DFT results

formula, symmetry, case, method, remark, axial hyperfine parameter b of ⁹¹Zr (defined by A∥ = a + 2b) [MHz]
HfZrO4 (hafnium zirconate), Pc, "scandium-on-hafnium substitution (Sc_Hf), polar orthorhombic phase, Hf and Zr in alternate (001) planes, charge 0, spin 1/2, about C1 symmetry, nucleus: Zr with 7 O at 2.02 to 2.27 Å, 2.27 Å from the atom with the most spin", PBEsol on HSE06 geometries, "a lower, rearranged state exists; the isotropic part lacks core polarization", 0.35
monoclinic zirconium(IV) oxide, -, "chlorine–fluorine complex (Cl_O–F_O), charge -1, spin 1/2, on the O site with 3 Zr at a mean 2.09 Å and the O site with 3 Zr at a mean 2.09 Å, about C1 symmetry, nucleus: Zr with 7 O at 2.06 to 2.26 Å, 3.19 Å from the atom with the most spin", PBEsol on HSE06 geometries, "hardly checked against measurements for such a metal; this charge is never the stable one; the orbital term is left out, and may be large; the isotropic part lacks core polarization", -5.24
ZrSiO4, I41/amd, "Al on Si's site next to N on O's site, charge +3, spin 1/2, about C1 symmetry, nucleus: Zr with 8 O at 2.02 to 2.44 Å, 3.31 Å from the atom with the most spin", PBEsol on HSE06 geometries, the isotropic part lacks core polarization, -3.96